Relaxed structures from a DFT study of F on O's site next to a vacancy of O in GeO2 (P3121)

They can include metastable forms and reference structures, such as a clean host or a free molecule. Learned potentials proposed many of the starting structures, and made any amorphous part.

A periodic cell (FGe42O82, charge +1), relaxed in HSE06:
125
Lattice="-2.533 4.3873 -11.3955 12.6649 -4.3873 0 -10.1319 -8.7745 0" pbc="T T T"
Ge -3.683 -6.392 -11.351
Ge -1.137 -2.016 -11.355
Ge -3.757 2.417 -11.389
O -9.415 -4.915 -10.942
O -6.809 -0.465 -10.871
O 3.309 -0.49 -10.86
O -4.304 -4.863 -10.814
O 0.772 -4.879 -10.842
O -1.765 -0.479 -10.849
O 8.285 -0.456 -10.835
O 1.303 -7.518 -10.056
O -6.328 -3.098 -10.065
O -3.757 1.32 -10.054
O 1.284 1.26 -10.103
O -3.855 -7.498 -10.016
O -1.262 -3.122 -10.019
O 3.834 -3.11 -10.038
Ge -10.342 -4.439 -9.54
Ge -5.315 -4.382 -9.476
Ge -0.233 -4.421 -9.495
Ge 4.854 -4.419 -9.517
Ge -2.764 0.001 -9.508
Ge 2.313 -0.015 -9.514
Ge 7.303 -0.01 -9.462
O 3.815 -5.704 -8.981
O -3.841 -1.257 -8.982
O -1.227 3.045 -8.975
O -6.361 -5.65 -8.904
O -1.254 -5.714 -8.95
O 1.291 -1.299 -8.932
O 6.295 -1.315 -8.9
O -9.318 -3.977 -8.207
O 5.849 -3.977 -8.151
O 3.297 0.461 -8.158
O -1.83 -8.326 -8.116
O -4.34 -3.88 -8.121
O 0.754 -3.936 -8.14
O -1.797 0.45 -8.13
Ge -6.249 -6.78 -7.582
Ge -1.184 -6.801 -7.592
Ge 3.911 -6.819 -7.647
Ge 6.468 -2.456 -7.596
Ge 1.352 -2.406 -7.596
Ge -3.753 -2.328 -7.611
Ge -1.168 1.98 -7.597
O 0.446 -7.115 -7.077
O -4.606 -7.005 -7.057
O -7.125 -2.634 -7.072
O 8.102 -2.645 -7.058
O -2.102 -2.537 -7.099
O 2.98 -2.691 -7.008
O 0.453 1.686 -7.034
O 3.002 -6.236 -6.28
O -4.644 -1.677 -6.253
O 0.48 -10.522 -6.247
O -7.151 -6.255 -6.183
O -2.065 -6.136 -6.24
O 5.581 -1.944 -6.165
O 0.481 -1.793 -6.206
Ge 1.365 -6.468 -5.752
Ge -8.786 -6.515 -5.657
Ge -3.709 -6.353 -5.713
Ge 6.393 -6.353 -5.714
Ge -1.2 -1.956 -5.739
Ge 3.922 -2.002 -5.741
Ge 8.98 -1.985 -5.7
O 0.743 -4.91 -5.294
O -1.788 -9.227 -5.184
O -4.342 -4.82 -5.188
O 5.678 -4.835 -5.178
O 3.421 -0.436 -5.208
O 3.294 -9.375 -5.081
O -1.745 -0.423 -5.138
O 1.301 -7.506 -4.355
O -1.274 -3.09 -4.42
O -8.881 -7.698 -4.343
O -3.778 -7.432 -4.344
O 8.885 -3.063 -4.332
O -6.327 -3.028 -4.335
O 3.693 -3.03 -4.212
Ge -0.152 -4.317 -3.929
Ge 2.298 -8.805 -3.771
Ge -2.734 -8.714 -3.813
Ge 9.909 -4.357 -3.787
Ge -5.308 -4.346 -3.818
Ge 2.432 -0.072 -3.8
Ge 4.838 -4.401 -3.729
O 8.882 -5.658 -3.266
O -6.333 -5.635 -3.257
O 1.245 -10.057 -3.191
O 3.765 -5.619 -3.153
O -1.117 -5.514 -3.15
O 6.369 -1.219 -3.228
O 1.054 -3.605 -2.869
Ge 2.27 -2.387 -2.89
O -6.762 -8.277 -2.458
O -1.699 -8.221 -2.505
O -4.294 -3.902 -2.473
O 5.89 -3.858 -2.478
O 3.312 -8.305 -2.445
O 10.907 -3.922 -2.426
Ge 1.369 -11.165 -1.853
Ge 3.907 -6.792 -1.85
Ge -6.19 -6.72 -1.903
Ge -1.088 -6.716 -1.894
Ge -3.685 -2.374 -1.921
Ge 6.507 -2.329 -1.895
O 3.174 -2.715 -1.458
O 3.02 -11.405 -1.361
O -4.552 -6.971 -1.388
O 0.538 -6.997 -1.355
O 5.563 -7.007 -1.372
O -2.044 -2.604 -1.381
O 8.134 -2.592 -1.367
F 0.369 -1.661 -0.561
O 0.499 -10.57 -0.465
O -4.523 -10.523 -0.519
O 3.047 -6.19 -0.466
O 8.093 -6.16 -0.545
O -7.108 -6.15 -0.54
O -2.014 -6.149 -0.532
Ge 3.923 -10.794 0.001
Ge -3.654 -6.385 -0.013
Ge 6.462 -6.409 0
Ge 3.957 -2.027 -0.048

A periodic cell (FGe42O82, charge -1), relaxed in HSE06:
125
Lattice="-2.533 4.3873 -11.3955 12.6649 -4.3873 0 -10.1319 -8.7745 0" pbc="T T T"
Ge -3.633 -6.402 -11.356
Ge -1.128 -2.093 -11.361
Ge -6.233 -2.016 -11.382
Ge -3.666 2.424 -11.384
Ge 1.333 2.411 -11.388
Ge 1.502 -6.732 -11.249
O -9.459 -4.842 -10.946
O 3.269 -0.461 -10.873
O -4.262 -4.863 -10.838
O -1.713 -0.561 -10.788
O -6.86 -0.49 -10.837
O 0.823 -5.191 -10.716
O 8.499 -0.427 -10.736
O -1.174 -3.261 -10.075
O 3.827 -3.061 -10.053
O -3.775 1.249 -10.103
O -3.66 -7.455 -9.97
O -6.316 -3.119 -10.037
O 1.261 1.294 -10.043
Ge -10.543 -4.17 -9.655
Ge -0.164 -4.542 -9.452
Ge -5.278 -4.404 -9.498
Ge 4.82 -4.372 -9.49
Ge -2.739 -0.006 -9.498
Ge 2.29 0.008 -9.506
Ge 7.508 0.055 -9.371
O -1.263 3.136 -9.124
O -6.277 -5.717 -8.964
O 3.751 -5.607 -8.919
O -3.777 -1.282 -8.936
O 1.286 -1.299 -8.948
O 6.443 -1.252 -8.923
O -1.218 -5.704 -8.722
F 0.807 -7.464 -8.537
O -9.338 -3.905 -8.383
O 5.841 -3.89 -8.161
O 3.298 0.459 -8.155
O -1.779 0.553 -8.161
O 0.84 -3.955 -8.145
O -4.317 -3.912 -8.131
O -1.688 -8.323 -7.961
Ge -1.16 2.124 -7.717
Ge -6.212 -6.79 -7.593
Ge 3.762 -6.797 -7.635
Ge -3.721 -2.377 -7.584
Ge 1.396 -2.409 -7.607
Ge 6.468 -2.372 -7.593
Ge -0.878 -6.841 -7.411
O 3.032 -2.628 -7.057
O 0.448 1.826 -7.114
O -4.593 -7.043 -7.027
O 8.085 -2.655 -7.023
O -7.287 -2.61 -7.006
O -2.09 -2.593 -7.031
O 2.691 -6.306 -6.365
O 0.471 -10.405 -6.349
O -7.139 -6.146 -6.265
O -4.681 -1.755 -6.274
O 0.481 -1.802 -6.252
O 5.558 -1.752 -6.241
O -2.012 -6.225 -6.148
Ge 1.024 -6.502 -5.829
Ge -8.781 -6.373 -5.742
Ge -3.656 -6.421 -5.689
Ge 6.358 -6.391 -5.708
Ge -1.149 -2.006 -5.688
Ge 3.922 -1.985 -5.706
Ge 9.014 -1.963 -5.72
O 3.283 -9.228 -5.189
O -4.283 -4.874 -5.165
O 3.291 -0.449 -5.202
O -1.758 -9.235 -5.131
O 0.762 -4.914 -5.093
O 5.788 -4.847 -5.146
O -1.713 -0.457 -5.136
O 1.106 -7.612 -4.44
O -8.862 -7.483 -4.395
O -6.321 -3.101 -4.356
O 8.984 -3.041 -4.352
O -3.81 -7.513 -4.325
O -1.26 -3.094 -4.334
O 3.838 -3.039 -4.32
Ge 2.252 -8.775 -3.854
Ge -2.753 -8.776 -3.776
Ge -5.268 -4.38 -3.82
Ge -0.24 -4.398 -3.784
Ge 9.959 -4.36 -3.788
Ge 4.838 -4.349 -3.773
Ge 2.315 0.019 -3.834
O -6.284 -5.67 -3.261
O 8.891 -5.637 -3.279
O 1.308 -1.286 -3.278
O 1.375 -10.148 -3.237
O -1.286 -5.654 -3.187
O 3.799 -5.631 -3.238
O 6.392 -1.318 -3.216
O -6.793 -8.3 -2.507
O 3.24 -8.26 -2.512
O -4.279 -3.878 -2.471
O -1.763 -8.304 -2.421
O 0.741 -3.901 -2.431
O 5.86 -3.919 -2.43
O 10.908 -3.936 -2.395
Ge -6.204 -6.773 -1.913
Ge -1.159 -6.773 -1.863
Ge 3.897 -6.77 -1.926
Ge 1.391 -2.376 -1.917
Ge -3.695 -2.337 -1.919
Ge 1.463 -11.2 -1.847
Ge 6.456 -2.39 -1.843
O -4.562 -7.013 -1.371
O 5.533 -7.015 -1.386
O 3.012 -2.66 -1.364
O 3.05 -11.568 -1.265
O 0.477 -7.029 -1.338
O 8.079 -2.659 -1.274
O -2.07 -2.533 -1.343
O -7.122 -6.159 -0.584
O 8.05 -6.116 -0.571
O 0.485 -1.737 -0.572
O 0.519 -10.532 -0.536
O -2.052 -6.166 -0.494
O 3.028 -6.21 -0.524
O 5.523 -1.767 -0.517
Ge 6.421 -6.375 -0.027

A periodic cell (FGe42O82, charge +1), relaxed in DD-r2SCAN (33.9% exact exchange):
125
Lattice="-2.4979 4.3265 -11.2657 12.4895 -4.3265 0 -9.9916 -8.653 0" pbc="T T T"
Ge 1.389 -6.301 -11.259
Ge 3.896 -1.98 -11.261
Ge -3.616 -6.29 -11.219
Ge -1.1 -1.975 -11.222
O -9.281 -4.828 -10.808
O -4.248 -4.782 -10.693
O 0.758 -4.793 -10.72
O -1.732 -0.456 -10.728
O 3.263 -0.469 -10.738
O -6.712 -0.44 -10.744
O 8.189 -0.43 -10.72
O 1.259 1.252 -9.973
O -3.797 -7.385 -9.897
O 1.282 -7.395 -9.929
O -1.251 -3.065 -9.897
O 3.78 -3.051 -9.911
O -6.247 -3.04 -9.938
O -3.69 1.324 -9.945
Ge -10.211 -4.374 -9.421
Ge -0.244 -4.362 -9.383
Ge 4.778 -4.358 -9.401
Ge -5.254 -4.324 -9.364
Ge -2.73 0.003 -9.401
Ge 2.27 -0.02 -9.4
Ge 7.204 -0.016 -9.358
O -1.246 -5.654 -8.852
O 3.757 -5.64 -8.879
O -3.794 -1.249 -8.888
O -1.217 2.988 -8.875
O -6.277 -5.592 -8.805
O 1.268 -1.302 -8.828
O 6.217 -1.32 -8.813
O -9.2 -3.935 -8.092
O 3.25 0.432 -8.052
O -1.803 -8.231 -8.015
O 0.734 -3.901 -8.033
O 5.763 -3.938 -8.041
O -4.282 -3.84 -8.021
O -1.776 0.429 -8.026
Ge 3.869 -6.735 -7.551
Ge -6.15 -6.704 -7.49
Ge -1.156 -6.723 -7.501
Ge 1.344 -2.391 -7.499
Ge 6.392 -2.433 -7.506
Ge -3.688 -2.305 -7.528
Ge -1.14 1.941 -7.504
O 0.465 -7.013 -6.998
O -4.518 -6.908 -6.979
O -7.003 -2.596 -6.993
O 8.013 -2.607 -6.979
O -2.049 -2.498 -7.03
O 0.468 1.66 -6.954
O 2.96 -2.659 -6.924
O 0.496 -10.371 -6.164
O -2.013 -6.052 -6.157
O 2.983 -6.141 -6.192
O -4.553 -1.648 -6.177
O -7.029 -6.171 -6.101
O 5.523 -1.901 -6.092
O 0.496 -1.77 -6.118
Ge 1.357 -6.359 -5.679
Ge 3.881 -1.962 -5.667
Ge -1.176 -1.91 -5.675
Ge -8.652 -6.414 -5.584
Ge -3.646 -6.249 -5.643
Ge 6.321 -6.245 -5.648
Ge 8.867 -1.938 -5.63
O 0.727 -4.82 -5.232
O -1.772 -9.079 -5.125
O -4.285 -4.733 -5.134
O 5.601 -4.746 -5.126
O -1.729 -0.393 -5.088
O 3.363 -0.422 -5.135
O 3.247 -9.227 -5.029
O -1.272 -3.026 -4.362
O -8.764 -7.575 -4.277
O 1.278 -7.384 -4.293
O -3.732 -7.307 -4.28
O -6.239 -2.961 -4.275
O 8.755 -2.998 -4.27
O 3.634 -2.982 -4.155
Ge -0.172 -4.252 -3.878
Ge -2.712 -8.59 -3.761
Ge -5.242 -4.277 -3.77
Ge 2.259 -8.679 -3.725
Ge 4.765 -4.341 -3.686
Ge 9.761 -4.289 -3.741
Ge 2.38 -0.074 -3.737
O 1.228 -9.933 -3.16
O -6.249 -5.561 -3.219
O 8.755 -5.588 -3.231
O 6.269 -1.215 -3.19
O 3.714 -5.559 -3.12
O -1.11 -5.459 -3.121
O 1.027 -3.562 -2.824
Ge 2.232 -2.358 -2.85
O -1.683 -8.125 -2.459
O -6.665 -8.168 -2.416
O 3.266 -8.206 -2.405
O -4.229 -3.859 -2.436
O 10.757 -3.882 -2.389
O 5.805 -3.82 -2.439
Ge -6.086 -6.632 -1.876
Ge -1.058 -6.638 -1.866
Ge -3.611 -2.35 -1.896
Ge 6.427 -2.309 -1.867
Ge 1.368 -11.021 -1.828
Ge 3.874 -6.712 -1.825
O -4.46 -6.867 -1.374
O 5.518 -6.911 -1.36
O 3.149 -2.664 -1.442
O -1.976 -2.559 -1.38
O 8.044 -2.555 -1.354
O 3.006 -11.246 -1.347
O 0.561 -6.895 -1.346
F 0.414 -1.615 -0.557
O -4.442 -10.382 -0.497
O 0.517 -10.417 -0.453
O -6.981 -6.056 -0.52
O -1.955 -6.064 -0.508
O 8.015 -6.074 -0.525
O 3.037 -6.106 -0.447
Ge -3.585 -6.281 -0.005
Ge 3.909 -1.987 -0.036
Ge -1.17 -1.922 -0.007

A periodic cell (FGe42O82, charge -1), relaxed in DD-r2SCAN (33.9% exact exchange):
125
Lattice="-2.4979 4.3265 -11.2657 12.4895 -4.3265 0 -9.9916 -8.653 0" pbc="T T T"
Ge -6.138 -1.98 -11.254
Ge -3.604 2.406 -11.252
Ge 1.329 2.372 -11.258
Ge -3.571 -6.305 -11.228
Ge -1.102 -2.059 -11.23
Ge 1.493 -6.642 -11.123
O -9.315 -4.774 -10.826
O 3.215 -0.447 -10.753
O -4.214 -4.787 -10.723
O -6.772 -0.473 -10.721
O -1.696 -0.546 -10.67
O 0.804 -5.127 -10.593
O 8.382 -0.402 -10.61
O -1.165 -3.212 -9.954
O -3.731 1.244 -9.982
O -6.243 -3.069 -9.919
O 3.763 -3.01 -9.932
O 1.225 1.272 -9.925
O -3.619 -7.341 -9.85
Ge -10.41 -4.121 -9.562
Ge -5.226 -4.353 -9.393
Ge 4.735 -4.32 -9.382
Ge -2.717 -0.011 -9.389
Ge 2.237 -0.009 -9.396
Ge -0.183 -4.496 -9.342
Ge 7.392 0.055 -9.256
O -1.261 3.076 -9.04
O -6.205 -5.665 -8.873
O 1.254 -1.317 -8.853
O 3.686 -5.557 -8.831
O -3.734 -1.287 -8.84
O 6.346 -1.253 -8.83
O -1.219 -5.658 -8.631
F 0.773 -7.381 -8.44
O -9.237 -3.88 -8.278
O 5.748 -3.858 -8.06
O 3.232 0.426 -8.052
O -1.765 0.531 -8.061
O -4.275 -3.881 -8.032
O 0.811 -3.934 -8.038
O -1.677 -8.228 -7.85
Ge -1.139 2.085 -7.639
Ge -6.128 -6.719 -7.509
Ge 3.706 -6.727 -7.549
Ge -3.667 -2.366 -7.496
Ge 1.38 -2.404 -7.517
Ge 6.383 -2.358 -7.508
Ge -0.865 -6.763 -7.315
O -4.523 -6.959 -6.953
O -2.049 -2.563 -6.953
O 3.005 -2.603 -6.981
O 7.99 -2.62 -6.95
O 0.455 1.8 -7.044
O -7.18 -2.582 -6.931
O 0.48 -10.249 -6.281
O 2.649 -6.226 -6.294
O -7.028 -6.063 -6.189
O 0.489 -1.785 -6.172
O -4.607 -1.736 -6.196
O 5.496 -1.73 -6.165
O -1.985 -6.129 -6.073
Ge 0.999 -6.399 -5.76
Ge -8.659 -6.272 -5.678
Ge 8.897 -1.918 -5.659
Ge -3.613 -6.322 -5.625
Ge 6.268 -6.29 -5.644
Ge -1.129 -1.968 -5.62
Ge 3.872 -1.947 -5.642
O 3.232 -0.428 -5.154
O -1.745 -9.089 -5.079
O 3.222 -9.083 -5.141
O -4.248 -4.793 -5.117
O 5.686 -4.764 -5.101
O -1.699 -0.435 -5.085
O 0.734 -4.825 -5.04
O 1.079 -7.481 -4.371
O -8.753 -7.364 -4.339
O -3.774 -7.395 -4.267
O -6.25 -3.039 -4.294
O -1.258 -3.034 -4.27
O 3.773 -2.978 -4.26
O 8.853 -2.978 -4.297
Ge 2.204 -8.651 -3.811
Ge -5.217 -4.316 -3.774
Ge 2.264 0.017 -3.794
Ge -2.735 -8.656 -3.732
Ge -0.258 -4.335 -3.734
Ge 4.752 -4.289 -3.729
Ge 9.807 -4.296 -3.744
O 1.342 -10.019 -3.21
O -6.212 -5.605 -3.229
O -1.28 -5.595 -3.155
O 3.735 -5.57 -3.206
O 8.757 -5.569 -3.246
O 1.279 -1.286 -3.248
O 6.292 -1.318 -3.184
O -6.707 -8.203 -2.475
O 3.192 -8.166 -2.478
O -1.749 -8.209 -2.386
O 0.718 -3.863 -2.39
O 5.776 -3.888 -2.399
O 10.752 -3.894 -2.361
O -4.226 -3.838 -2.439
Ge -6.107 -6.696 -1.895
Ge 3.855 -6.694 -1.905
Ge 1.381 -2.358 -1.895
Ge -3.633 -2.316 -1.897
Ge 1.454 -11.055 -1.83
Ge -1.135 -6.698 -1.84
Ge 6.381 -2.379 -1.824
O -4.477 -6.918 -1.368
O 5.48 -6.923 -1.379
O 2.993 -2.631 -1.36
O 3.035 -11.406 -1.27
O 0.491 -6.938 -1.329
O 7.995 -2.627 -1.272
O -2.02 -2.494 -1.335
O -6.996 -6.084 -0.565
O 7.96 -6.033 -0.555
O 0.501 -1.711 -0.559
O 0.536 -10.388 -0.521
O -2.004 -6.086 -0.478
O 3.009 -6.134 -0.509
O 5.471 -1.76 -0.5
Ge 6.343 -6.28 -0.027

A periodic cell (FGe42O82, charge +1), relaxed in r2SCAN:
125
Lattice="-2.4937 4.3191 -11.3492 12.4683 -4.3191 0 -9.9746 -8.6383 0" pbc="T T T"
Ge -3.6 -6.267 -11.312
Ge 1.389 -6.278 -11.342
Ge -1.098 -1.951 -11.316
Ge 3.892 -1.967 -11.342
O -9.27 -4.773 -10.91
O -4.235 -4.728 -10.809
O 0.756 -4.738 -10.828
O -6.701 -0.399 -10.84
O -1.73 -0.401 -10.84
O 3.257 -0.425 -10.84
O 8.187 -0.385 -10.831
O 1.24 -7.357 -9.975
O -3.813 -7.346 -9.952
O -6.269 -3.018 -9.984
O -1.292 -3.034 -9.961
O 3.734 -3.024 -9.958
O -3.727 1.341 -9.985
O 1.228 1.281 -10.011
Ge -10.206 -4.361 -9.487
Ge -0.258 -4.344 -9.46
Ge 4.757 -4.347 -9.465
Ge -2.733 0.004 -9.471
Ge 2.258 -0.017 -9.465
Ge -5.247 -4.321 -9.44
Ge 7.195 -0.01 -9.434
O 3.712 -5.646 -8.96
O -3.813 -1.272 -8.976
O -1.254 2.966 -8.967
O -1.283 -5.654 -8.945
O -6.293 -5.61 -8.903
O 1.222 -1.31 -8.917
O 6.177 -1.329 -8.911
O -1.785 -8.253 -8.057
O -9.187 -3.967 -8.121
O 5.749 -3.961 -8.072
O -4.26 -3.885 -8.062
O 0.729 -3.928 -8.074
O -1.768 0.388 -8.065
O 3.249 0.386 -8.081
Ge -1.144 -6.712 -7.561
Ge 3.868 -6.731 -7.599
Ge 1.346 -2.391 -7.555
Ge 6.382 -2.424 -7.565
Ge -3.667 -2.32 -7.586
Ge -1.133 1.932 -7.562
Ge -6.128 -6.702 -7.548
O 0.505 -7.007 -7.078
O -4.471 -6.921 -7.051
O -6.952 -2.616 -7.069
O 8.028 -2.619 -7.052
O -2.001 -2.531 -7.104
O 2.99 -2.676 -7.006
O 0.504 1.643 -7.032
O 0.528 -10.332 -6.188
O 3.019 -6.111 -6.201
O -1.971 -6.02 -6.18
O -4.5 -1.639 -6.2
O -6.978 -6.128 -6.129
O 5.54 -1.848 -6.123
O 0.532 -1.748 -6.134
Ge 1.362 -6.334 -5.717
Ge -3.63 -6.233 -5.682
Ge 6.324 -6.235 -5.692
Ge -1.168 -1.899 -5.716
Ge 3.874 -1.949 -5.709
Ge 8.856 -1.927 -5.671
Ge -8.629 -6.378 -5.633
O 0.73 -4.767 -5.288
O -1.763 -9.022 -5.183
O -4.272 -4.687 -5.193
O 5.613 -4.702 -5.186
O -1.732 -0.351 -5.158
O 3.338 -0.387 -5.183
O 3.249 -9.15 -5.105
O -1.295 -2.99 -4.357
O -8.784 -7.515 -4.277
O -3.757 -7.277 -4.284
O 1.234 -7.349 -4.3
O 6.206 -7.264 -4.283
O 8.701 -2.977 -4.279
O 3.617 -2.979 -4.183
Ge -0.193 -4.255 -3.9
Ge 2.246 -8.661 -3.76
Ge -2.718 -8.583 -3.785
Ge -5.24 -4.275 -3.795
Ge 9.734 -4.285 -3.771
Ge 2.35 -0.064 -3.757
Ge 4.761 -4.351 -3.716
O -6.274 -5.576 -3.265
O 8.708 -5.603 -3.278
O 1.201 -9.946 -3.226
O 3.68 -5.587 -3.181
O -1.18 -5.484 -3.189
O 6.22 -1.245 -3.244
O 1.005 -3.621 -2.776
Ge 2.194 -2.367 -2.84
O -6.654 -8.196 -2.403
O -1.685 -8.165 -2.441
O 3.258 -8.242 -2.395
O -4.221 -3.897 -2.425
O 5.805 -3.872 -2.423
O 10.748 -3.921 -2.391
Ge 1.376 -11.013 -1.853
Ge -6.072 -6.628 -1.885
Ge -1.063 -6.638 -1.884
Ge -3.6 -2.358 -1.907
Ge 6.417 -2.322 -1.883
Ge 3.872 -6.716 -1.839
O 3.038 -11.251 -1.38
O -4.42 -6.879 -1.402
O 0.591 -6.878 -1.396
O 5.541 -6.924 -1.389
O 3.148 -2.704 -1.437
O -1.939 -2.585 -1.409
O 8.062 -2.575 -1.388
O 0.552 -10.369 -0.452
O -4.409 -10.341 -0.486
O -6.935 -6.02 -0.495
O -1.921 -6.03 -0.488
O 8.034 -6.041 -0.505
F 0.449 -1.617 -0.548
O 3.063 -6.069 -0.435
Ge -3.576 -6.262 0.001
Ge 3.902 -1.971 -0.031
Ge -1.162 -1.916 -0.006

A periodic cell (FGe42O82, charge -1), relaxed in r2SCAN:
125
Lattice="-2.4937 4.3191 -11.3492 12.4683 -4.3191 0 -9.9746 -8.6383 0" pbc="T T T"
Ge -3.566 -6.288 -11.318
Ge -6.117 -1.966 -11.343
Ge -1.096 -2.039 -11.319
Ge -3.596 2.407 -11.331
Ge 1.341 2.364 -11.343
Ge 1.498 -6.607 -11.207
O -9.274 -4.734 -10.926
O 3.215 -0.411 -10.853
O -4.214 -4.742 -10.83
O -1.689 -0.491 -10.786
O -6.751 -0.426 -10.83
O 0.805 -5.058 -10.704
O 8.363 -0.36 -10.715
O -1.213 -3.172 -10
O -6.267 -3.04 -9.971
O 3.723 -2.991 -9.975
O -3.766 1.262 -10.023
O 1.189 1.279 -9.974
O -3.669 -7.317 -9.91
Ge -10.384 -4.121 -9.628
Ge -5.232 -4.346 -9.463
Ge 4.723 -4.321 -9.455
Ge -2.72 -0.011 -9.461
Ge 2.225 -0.017 -9.463
Ge -0.206 -4.478 -9.417
Ge 7.359 0.055 -9.329
O -1.283 3.047 -9.124
O -6.239 -5.672 -8.964
O 3.653 -5.583 -8.933
O -3.756 -1.311 -8.937
O 1.215 -1.341 -8.942
O 6.295 -1.273 -8.92
O -1.273 -5.66 -8.731
F 0.777 -7.334 -8.503
O -9.213 -3.927 -8.303
O 0.792 -3.968 -8.063
O -4.271 -3.917 -8.067
O 5.742 -3.902 -8.095
O 3.227 0.382 -8.085
O -1.756 0.487 -8.095
O -1.69 -8.243 -7.891
Ge -1.128 2.069 -7.689
Ge -6.117 -6.715 -7.565
Ge 3.717 -6.73 -7.602
Ge -3.652 -2.373 -7.554
Ge 1.375 -2.411 -7.566
Ge 6.374 -2.367 -7.564
Ge -0.865 -6.746 -7.382
O 3.028 -2.628 -7.052
O 0.492 1.764 -7.11
O -4.482 -6.966 -7.034
O -7.114 -2.609 -7.019
O -2.004 -2.581 -7.035
O 8.008 -2.642 -7.026
O 0.513 -10.216 -6.299
O 2.7 -6.18 -6.306
O -6.981 -6.031 -6.208
O 0.521 -1.75 -6.189
O -4.554 -1.71 -6.214
O 5.517 -1.714 -6.185
O -1.957 -6.08 -6.1
Ge 1.015 -6.362 -5.801
Ge -8.637 -6.256 -5.713
Ge -3.608 -6.297 -5.67
Ge 6.269 -6.273 -5.69
Ge -1.127 -1.951 -5.661
Ge 3.866 -1.943 -5.681
Ge 8.882 -1.912 -5.699
O 3.218 -9.028 -5.202
O -4.246 -4.739 -5.181
O 5.664 -4.721 -5.176
O 3.227 -0.395 -5.21
O -1.741 -9.034 -5.142
O 0.756 -4.756 -5.092
O -1.708 -0.389 -5.15
O 1.061 -7.427 -4.365
O -3.803 -7.362 -4.282
O -8.769 -7.332 -4.336
O -6.275 -3.008 -4.297
O -1.296 -3.004 -4.277
O 3.725 -2.962 -4.265
O 8.787 -2.957 -4.3
Ge -2.741 -8.64 -3.763
Ge 2.195 -8.631 -3.834
Ge -5.221 -4.308 -3.801
Ge -0.268 -4.322 -3.763
Ge 4.729 -4.292 -3.761
Ge 9.774 -4.287 -3.768
Ge 2.253 0.014 -3.814
O 1.293 -10.014 -3.261
O -6.239 -5.618 -3.283
O 3.693 -5.594 -3.254
O 8.705 -5.58 -3.287
O 1.238 -1.304 -3.289
O -1.314 -5.605 -3.213
O 6.24 -1.334 -3.24
O -6.69 -8.234 -2.463
O 3.198 -8.211 -2.461
O -1.743 -8.236 -2.384
O -4.219 -3.878 -2.429
O 0.707 -3.897 -2.374
O 5.771 -3.93 -2.405
O 10.733 -3.921 -2.357
Ge -6.09 -6.692 -1.91
Ge -1.124 -6.693 -1.863
Ge 3.86 -6.703 -1.915
Ge 1.381 -2.364 -1.903
Ge 6.377 -2.389 -1.851
Ge -3.62 -2.327 -1.907
Ge 1.453 -11.035 -1.847
O -4.431 -6.925 -1.405
O 0.53 -6.941 -1.374
O 5.514 -6.937 -1.409
O 3.02 -2.654 -1.389
O -1.977 -2.521 -1.369
O 3.066 -11.387 -1.313
O 8.021 -2.644 -1.324
O -6.948 -6.034 -0.554
O -4.47 -10.387 -0.485
O 0.567 -10.347 -0.497
O -1.96 -6.054 -0.465
O 3.044 -6.114 -0.486
O 7.989 -6.009 -0.525
O 0.534 -1.688 -0.532
Ge 6.343 -6.267 -0.021
